First-principles data

compound; symmetry; functional; remark; energy of mixing from Hf2TiSe6 and Hf2TiS6 in the R-3 structure [meV/atom]
TiHf2Se4S2; P-1; HSE03; doubtful: it includes the strain energy of another functional's geometry; 0.139